Relaxed structures from a DFT study of atomic H adsorbed on Al/Sc-terminated Al3Sc(111) precovered with 6.0 I per nm²

They can include metastable forms and reference structures, such as a clean host or a free molecule. Learned potentials proposed many of the starting structures, and made any amorphous part.

A slab (Al48HI7Sc16), relaxed in rev-vdW-DF2 with the first 32 atoms held:
72
Lattice="11.5808 0 0 -5.7904 10.0292 0 0 0 22.5" pbc="T T F"
Sc 0 0 6
Al 2.895 0 6
Sc 5.79 0 6
Al 8.686 0 6
Al -1.448 2.507 6
Al 1.448 2.507 6
Al 4.343 2.507 6
Al 7.238 2.507 6
Sc -2.895 5.015 6
Al 0 5.015 6
Sc 2.895 5.015 6
Al 5.79 5.015 6
Al -4.343 7.522 6
Al -1.448 7.522 6
Al 1.448 7.522 6
Al 4.343 7.522 6
Al 1.448 0.836 8.364
Al 4.343 0.836 8.364
Al 7.238 0.836 8.364
Al 10.133 0.836 8.364
Sc 0 3.343 8.364
Al 2.895 3.343 8.364
Sc 5.79 3.343 8.364
Al 8.686 3.343 8.364
Al -1.448 5.85 8.364
Al 1.448 5.85 8.364
Al 4.343 5.85 8.364
Al 7.238 5.85 8.364
Sc -2.895 8.358 8.364
Al 0 8.358 8.364
Sc 2.895 8.358 8.364
Al 5.79 8.358 8.364
Al 5.798 1.645 10.725
Al -1.457 4.186 10.678
Al 1.472 4.188 10.724
Al 7.247 4.178 10.693
Al -2.893 6.682 10.682
Sc 0.008 6.662 10.726
Al 2.906 6.667 10.705
Al -4.357 9.195 10.72
Al 4.352 9.194 10.723
Al 0.005 1.701 10.806
Sc 2.9 1.663 10.784
Sc 8.688 1.679 10.794
Al 4.365 4.171 10.815
Sc 5.797 6.693 10.805
Al -1.448 9.173 10.802
Al 1.434 9.19 10.767
Al 4.413 2.543 13.122
Al -1.45 2.604 13.133
Al 1.435 2.584 13.092
Al 7.183 2.597 13.119
Sc -2.894 5.038 13.086
Al -0.04 4.982 13.089
Al -4.258 7.547 13.139
Al -1.492 7.516 13.066
Al 1.481 7.583 13.098
Al 4.247 7.569 13.098
Al -2.944 9.96 13.12
Al 2.914 9.975 13.1
Sc 5.771 0.017 13.219
Sc 11.57 0.002 13.154
Sc 2.882 5.048 13.184
Al 5.847 5.012 13.153
H -0.039 8.214 13.99
I 7.609 0.739 15.525
I 0.023 1.873 15.499
I 4.551 4.204 15.538
I 1.183 5.943 15.523
I 5.722 8.102 15.5
I 3.822 0.166 15.621
I -2.885 5.077 15.849

A slab (Al48HI7Sc16), relaxed in rev-vdW-DF2 with the first 32 atoms held:
72
Lattice="11.5808 0 0 -5.7904 10.0292 0 0 0 22.5" pbc="T T F"
Sc 0 0 6
Al 2.895 0 6
Sc 5.79 0 6
Al 8.686 0 6
Al -1.448 2.507 6
Al 1.448 2.507 6
Al 4.343 2.507 6
Al 7.238 2.507 6
Sc -2.895 5.015 6
Al 0 5.015 6
Sc 2.895 5.015 6
Al 5.79 5.015 6
Al -4.343 7.522 6
Al -1.448 7.522 6
Al 1.448 7.522 6
Al 4.343 7.522 6
Al 1.448 0.836 8.364
Al 4.343 0.836 8.364
Al 7.238 0.836 8.364
Al 10.133 0.836 8.364
Sc 0 3.343 8.364
Al 2.895 3.343 8.364
Sc 5.79 3.343 8.364
Al 8.686 3.343 8.364
Al -1.448 5.85 8.364
Al 1.448 5.85 8.364
Al 4.343 5.85 8.364
Al 7.238 5.85 8.364
Sc -2.895 8.358 8.364
Al 0 8.358 8.364
Sc 2.895 8.358 8.364
Al 5.79 8.358 8.364
Sc 2.9 1.684 10.741
Al 5.786 1.662 10.674
Al -1.45 4.195 10.726
Al 1.467 4.189 10.739
Al -2.881 6.677 10.728
Sc 5.807 6.708 10.72
Al -1.466 9.194 10.706
Al 1.442 9.201 10.7
Al 4.349 9.217 10.718
Al -0.004 1.666 10.762
Sc 8.683 1.677 10.8
Al 4.331 4.211 10.759
Al 7.242 4.17 10.776
Sc 0 6.692 10.83
Al 2.896 6.703 10.812
Al -4.342 9.212 10.776
Al 5.749 4.972 13.043
Al 4.284 7.559 13.048
Sc 5.76 0.001 13.08
Al 1.396 2.486 13.134
Al 4.402 2.492 13.07
Al 7.149 2.472 13.136
Al -1.402 2.556 13.115
Al -0.011 4.9 13.121
Al -4.293 7.528 13.058
Al -1.524 7.598 13.143
Al 2.831 9.947 13.116
Al -2.917 9.999 13.079
Sc 2.886 5.025 13.232
Sc 8.655 4.999 13.166
Al 1.428 7.59 13.226
Sc 5.759 9.998 13.246
H 4.563 5.786 14.034
I 2.932 3.034 15.498
I 7.053 3.987 15.519
I -1.361 6.001 15.493
I 10.05 1.239 15.553
I 6.407 8.164 15.564
I 2.348 6.836 15.662
I 5.646 0.035 15.832

A slab (Al48HI7Sc16), relaxed in rev-vdW-DF2 with the first 32 atoms held:
72
Lattice="11.5808 0 0 -5.7904 10.0292 0 0 0 22.5" pbc="T T F"
Sc 0 0 6
Al 2.895 0 6
Sc 5.79 0 6
Al 8.686 0 6
Al -1.448 2.507 6
Al 1.448 2.507 6
Al 4.343 2.507 6
Al 7.238 2.507 6
Sc -2.895 5.015 6
Al 0 5.015 6
Sc 2.895 5.015 6
Al 5.79 5.015 6
Al -4.343 7.522 6
Al -1.448 7.522 6
Al 1.448 7.522 6
Al 4.343 7.522 6
Al 1.448 0.836 8.364
Al 4.343 0.836 8.364
Al 7.238 0.836 8.364
Al 10.133 0.836 8.364
Sc 0 3.343 8.364
Al 2.895 3.343 8.364
Sc 5.79 3.343 8.364
Al 8.686 3.343 8.364
Al -1.448 5.85 8.364
Al 1.448 5.85 8.364
Al 4.343 5.85 8.364
Al 7.238 5.85 8.364
Sc -2.895 8.358 8.364
Al 0 8.358 8.364
Sc 2.895 8.358 8.364
Al 5.79 8.358 8.364
Al 5.799 1.645 10.724
Al -1.457 4.185 10.678
Al 1.472 4.188 10.725
Al 7.246 4.177 10.695
Al -2.894 6.681 10.682
Sc 0.008 6.661 10.725
Al 2.905 6.666 10.704
Al -4.358 9.194 10.72
Al 4.352 9.194 10.724
Al 0.006 1.7 10.805
Sc 2.9 1.662 10.786
Sc 8.688 1.678 10.792
Al 4.366 4.17 10.815
Sc 5.797 6.693 10.805
Al -1.447 9.171 10.802
Al 1.434 9.188 10.768
Al 4.414 2.542 13.123
Al -1.448 2.603 13.129
Al 1.437 2.584 13.093
Al 7.185 2.597 13.117
Sc -2.892 5.038 13.088
Al -0.037 4.982 13.089
Al -4.258 7.547 13.139
Al -1.492 7.516 13.064
Al 1.48 7.581 13.097
Al 4.247 7.57 13.097
Al -2.941 9.96 13.12
Al 2.915 9.975 13.099
Sc 5.772 0.017 13.217
Sc 11.571 0.002 13.154
Sc 2.885 5.048 13.184
Al 5.848 5.013 13.154
H -0.043 8.216 13.99
I 7.611 0.731 15.526
I 0.025 1.874 15.499
I 4.554 4.205 15.537
I 1.183 5.943 15.522
I 5.727 8.102 15.499
I 3.82 0.168 15.623
I -2.88 5.075 15.85

A slab (Al48HI7Sc16), relaxed in rev-vdW-DF2 with the first 32 atoms held:
72
Lattice="11.5808 0 0 -5.7904 10.0292 0 0 0 22.5" pbc="T T F"
Sc 0 0 6
Al 2.895 0 6
Sc 5.79 0 6
Al 8.686 0 6
Al -1.448 2.507 6
Al 1.448 2.507 6
Al 4.343 2.507 6
Al 7.238 2.507 6
Sc -2.895 5.015 6
Al 0 5.015 6
Sc 2.895 5.015 6
Al 5.79 5.015 6
Al -4.343 7.522 6
Al -1.448 7.522 6
Al 1.448 7.522 6
Al 4.343 7.522 6
Al 1.448 0.836 8.364
Al 4.343 0.836 8.364
Al 7.238 0.836 8.364
Al 10.133 0.836 8.364
Sc 0 3.343 8.364
Al 2.895 3.343 8.364
Sc 5.79 3.343 8.364
Al 8.686 3.343 8.364
Al -1.448 5.85 8.364
Al 1.448 5.85 8.364
Al 4.343 5.85 8.364
Al 7.238 5.85 8.364
Sc -2.895 8.358 8.364
Al 0 8.358 8.364
Sc 2.895 8.358 8.364
Al 5.79 8.358 8.364
Al 0.015 1.679 10.682
Al -1.471 4.214 10.717
Al 4.319 4.183 10.719
Al 7.243 4.17 10.73
Al 2.9 6.658 10.705
Al -4.349 9.207 10.705
Al -1.432 9.197 10.699
Al 4.332 9.201 10.738
Al 5.789 1.646 10.763
Sc 2.905 1.671 10.754
Sc 8.7 1.678 10.773
Al 1.417 4.184 10.786
Al -2.907 6.71 10.812
Sc 0.014 6.711 10.799
Sc 5.779 6.67 10.776
Al 1.436 9.212 10.766
Sc -0.017 0.043 13.039
Al -1.364 2.589 13.013
Al 1.376 2.494 13.099
Al 4.346 2.538 13.09
Al 7.164 2.458 13.138
Al 5.756 4.9 13.055
Al -0.097 5.022 13.149
Al -1.525 7.553 13.13
Al 1.56 7.575 13.107
Al 4.293 7.566 13.094
Al -2.965 9.933 13.084
Al 8.63 0.008 13.184
Sc 2.857 5.009 13.162
Sc 8.633 5.021 13.199
Al 7.147 7.593 13.151
Sc -0.057 10 13.23
H 1.514 0.881 14.05
I 1.172 4.169 15.548
I 4.575 5.875 15.475
I 4.303 1.318 15.571
I 8.239 3.222 15.555
I -3.21 6.963 15.562
I 0.611 8.2 15.587
I 4.445 9.98 15.601

A slab (Al48HI7Sc16), relaxed in rev-vdW-DF2 with the first 32 atoms held:
72
Lattice="11.5808 0 0 -5.7904 10.0292 0 0 0 22.5" pbc="T T F"
Sc 0 0 6
Al 2.895 0 6
Sc 5.79 0 6
Al 8.686 0 6
Al -1.448 2.507 6
Al 1.448 2.507 6
Al 4.343 2.507 6
Al 7.238 2.507 6
Sc -2.895 5.015 6
Al 0 5.015 6
Sc 2.895 5.015 6
Al 5.79 5.015 6
Al -4.343 7.522 6
Al -1.448 7.522 6
Al 1.448 7.522 6
Al 4.343 7.522 6
Al 1.448 0.836 8.364
Al 4.343 0.836 8.364
Al 7.238 0.836 8.364
Al 10.133 0.836 8.364
Sc 0 3.343 8.364
Al 2.895 3.343 8.364
Sc 5.79 3.343 8.364
Al 8.686 3.343 8.364
Al -1.448 5.85 8.364
Al 1.448 5.85 8.364
Al 4.343 5.85 8.364
Al 7.238 5.85 8.364
Sc -2.895 8.358 8.364
Al 0 8.358 8.364
Sc 2.895 8.358 8.364
Al 5.79 8.358 8.364
Al 0.009 1.67 10.691
Al 5.805 1.671 10.73
Al 1.479 4.173 10.715
Al 7.255 4.207 10.737
Sc 5.796 6.692 10.732
Al -4.363 9.206 10.664
Al 1.435 9.211 10.727
Al 4.33 9.185 10.695
Sc 2.905 1.663 10.804
Sc 8.685 1.67 10.816
Al -1.438 4.166 10.796
Al 4.331 4.19 10.75
Al -2.881 6.685 10.767
Sc 0.017 6.685 10.754
Al 2.901 6.692 10.786
Al -1.451 9.205 10.773
Al 0.047 4.898 13.016
Al 1.364 2.49 13.113
Al 4.413 2.567 13.1
Al 7.153 2.587 13.114
Al 5.748 4.996 13.122
Al -1.478 7.536 13.063
Al 4.309 7.543 13.067
Al -4.365 7.612 13.057
Al 1.453 7.589 13.107
Al 2.905 9.936 13.124
Sc 5.758 10.022 13.071
Sc 5.761 0.011 13.175
Al -1.407 2.484 13.175
Sc 2.865 5.035 13.238
Sc -2.877 5.064 13.213
Al -2.984 9.973 13.151
H -1.806 6.394 14.228
I 7.413 1.016 15.481
I 3.082 3.099 15.518
I 6.932 5.999 15.496
I -1.731 9.312 15.545
I -1.421 3.814 15.577
I 1.807 6.65 15.614
I 5.64 9.888 15.821
